Calculated properties

DFT-HSE06 run on LaPdGeP(100) slab (No. 129), 10.4 Å thick layer finished: density of states N(E) averaged over approximately EF ± 0.2 eV = 0.478 states/eV per atom
rMS-RPBEl run on La₂Pd₃InSi₄ (No. 115), neutral Si monovacancy (site 3 of 3), 30-atom supercell, referenced to the pure elements (remark: doubtful: it includes the strain energy of another functional's geometry) finished: formation energy E_f = 1.2 eV
DFT-HSE06 run on MgB₂C₂(001) slab (No. 58), 8.3 Å thick layer finished: calculated Eg = 2.1 eV
SevenNet-0 (machine-learned potential) run on ordered Cd₀.₅Zn₀.₅Se (No. 122), neutral native Se interstitial, 32-atom supercell, referenced to the pure elements finished: formation energy E_f = 1.5 eV
DFT-HSE06 run on ordered GaP₀.₆Sb₀.₄ (No. 44) finished: length of lattice vector a = 4.051 Å, unit cell dimension b = 20.34 Å, unit-cell parameter c = 5.700 Å, calculated density = 4.845 g/cm^3, mean nearest-neighbour (NN) spacing = 2.415 Å, smallest interatomic separation = 2.359 Å
PBEsol+DMFT run on Ca₂Pd₃Sb₂ (No. 12) finished: maximum long-time d-shell magnetic moment in the paramagnetic phase = 0.014 μB, largest instantaneous d-shell magnetic moment = 0.610 μB
SOGGA run on Ti₅Mn₄Cu(101) slab (No. 123), 11.6 Å thick layer (remark: doubtful) finished: net spin moment = 0.4 μB per atom
MS-PBEl run on TaWSSe₃ (No. 164), neutral antisite W on the Ta sublattice, 36-atom supercell, referenced to the pure elements (remark: doubtful: it includes the strain energy of another functional's geometry) finished: formation energy E_f = 0.7 eV